PW6B95-D3(BJ)//ωB97X-D3(BJ) run on complex of MoO2ClF with AlCl2F formed when MoO2F2 and AlCl3 exchange ligands in the gas phase, S = 0 (remark: not checked against measurements) finished: relative enthalpy ΔH at 298 K (isolated reactants taken as zero) = -135.3 kJ/mol
transition-state theory on optB88-vdW//r²SCAN+rVV10 run on amorphous HfO2 with 6.7 OH/nm², reaction O-H* + Hf(MeCp)2Me(OMe) → O-Hf(MeCp)2(OMe)* + CH4 (Hf(MeCp)2Me(OMe) = methoxo(methyl)bis(methylcyclopentadienyl)hafnium) at a full inhibitor layer of aniline (bound by aniline + OH* → C6H6N* + H2O; 4.2 per nm²), in-plane cell area 1.19 nm², pressure of the gas 10 Pa (remark: not checked against measurements; a surface atom is drawn up, over an unknown barrier; from a constrained structure, not a true saddle; one patch of a glass that a learned potential made; with estimated vibrations) finished: log10 of the first-order rate constant for reaction of the adsorbed species, in s⁻¹, at 250 °C = -22.5
r²SCAN+rVV10 run on H-terminated Si(100)-(2×1) (one H per dimer atom), band of the rock of CH3 bonded to Si (the highest in wavenumber of 3 such; 3 modes per cell) at the reacting site after the step Si-H* + SiMe3Cl → Si-SiMe3* + HCl, simulation cell of 1.2 nm² (remark: the product may have lower forms) finished: lower end of the band's harmonic frequency range = 845 1/cm, highest harmonic frequency in the band = 850 1/cm
DD-PBE0 run on substitutional fluorine impurity (F_O) in amorphous InGaZnO4 prepared by melt quenching at 3 K/ps, O site with bonds of 1.88 Å to Ga, 2.02 and 2.10 Å to Zn and 2.29 Å to In before substitution (remark: a learned potential made the glass; not checked against measurements; one site in one model; the ion has left its site, so it's more like an interstitial near a neutral vacancy) finished: trap depth E_c − E_t (+/-) = -0.36 eV